- VPd5Te [P4/mmm], double counting: fixed, bands: r2scan, kelvin: 600: r²SCAN+DMFT at 600 K with a fixed double counting DMFT magnetic-ion character of the band-edge states (lesser of the two edge values, 0 if there is no gap or a broad band defines it) 0.00 %
- Co3Ni [Pm-3m], double counting: fixed, bands: r2scan, kelvin: 600: r²SCAN+DMFT at 600 K with a fixed double counting DMFT magnetic-ion character of the band-edge states (lesser of the two edge values, 0 if there is no gap or a broad band defines it) 0.00 %, average long-lived magnetic moment of the Co atoms from DMFT 0.71 μ_B
- HoRuB2 [Pnma]: PBEsol+DMFT at 600 K with a fixed double counting (remark: 4f levels left out) DMFT magnetic-ion character of the band-edge states (lesser of the two edge values, 0 if there is no gap or a broad band defines it) 0.00 %
- CoPd5Pb2Bi2Se4 [C2], double counting: fixed, bands: pbesol, kelvin: 600: PBEsol+DMFT at 600 K with a fixed double counting DMFT magnetic-ion character of the band-edge states (lesser of the two edge values, 0 if there is no gap or a broad band defines it) 0.00 %